Computed values

Within r²SCAN on HSE06 geometries, substitutional manganese on the gallium site neighboring substitutional sulfur on the nitrogen site in GaN (gallium nitride) (charge 0, spin 5/2, about Cs symmetry, nucleus: Ga with 4 N at 1.90 to 1.96 Å, 3.22 Å from the atom with the most spin, mean of 2 alike) is found to have a quadrupole coupling eQVzz/h of ⁶⁹Ga of -11.5 MHz and a net spin on the atom (in its Voronoi cell) of 0.012 electrons. Within DD-PBE0 on HSE06 geometries, substitutional molybdenum on the gallium site in beta-gallium oxide (C2/m) (charge +1, spin 1, on the Ga site with 6 O at a mean 2.00 Å, about C1 symmetry, nucleus: Ga with 4 O at 1.82 to 1.87 Å, 3.36 Å from the atom with the most spin) is found to have a quadrupole coupling eQVzz/h of ⁶⁹Ga of 19.7 MHz and a net spin on the atom (in its Voronoi cell) of 0.006 electrons. Within r²SCAN on HSE06 geometries, substitutional lithium on the zinc site neighboring fluorine at an interstitial site in InGaZnO4 (IGZO) (P2/m) (Ga and Zn ordered in rows, charge +1, spin 3/2, about C1 symmetry, nucleus: Ga with 5 O at 1.85 to 2.07 Å, 4.31 Å from the atom with the most spin) is found to have a quadrupole coupling eQVzz/h of ⁶⁹Ga of 10.3 MHz and a net spin on the atom (in its Voronoi cell) of -0.011 electrons.